Simulation summary

We ran DFT-HSE06 on WC-type tantalum monocarbide (+1.12% shear strain between [11-20] and [1-100]) and found that its lowest zone-centre optic mode frequency (negative when imaginary) is 504.5 cm⁻¹.
When Li2InGaS4 (I-4) is calculated with MACE-MPA-0 (machine-learned potential), the lowest zone-centre optic mode frequency (negative when imaginary) is 102.8 cm⁻¹.
When trigonal Mn6N (P-31m) (+1.6% biaxial strain in the (0001) plane) is calculated with DFT-HSE06, the lowest zone-centre optic mode frequency (negative when imaginary) is -40.51 cm⁻¹.
When orthorhombic K2CuBi (Cmcm) is calculated with DFT-HSE06, the lowest zone-centre optic mode frequency (negative when imaginary) is 33.26 cm⁻¹.
When In4GaP2Sb3 (R3m) (+2% biaxial strain in the (0001) plane) is calculated with DFT-PBEsol, the lowest zone-centre optic mode frequency (negative when imaginary) is 27.29 cm⁻¹.
When orthorhombic Sn3Si2Ge (Imm2) is calculated with DFT (LDA), the lowest zone-centre optic mode frequency (negative when imaginary) is 63.93 cm⁻¹.
When tetragonal Ca2ZnO2ClBr (I4mm) is calculated with GAM, the lowest zone-centre optic mode frequency (negative when imaginary) is 59.06 cm⁻¹, the average electronic part of the relative permittivity is 3.590, the isotropically averaged refractive index n(λ → ∞) is 1.895 and the extraordinary minus ordinary refractive index is -0.036.
We ran PET-OMat-S (machine-learned potential) on C54 titanium digermanide (-2% biaxial strain in the (100) plane) and found that its lowest zone-centre optic mode frequency (negative when imaginary) is 91.17 cm⁻¹.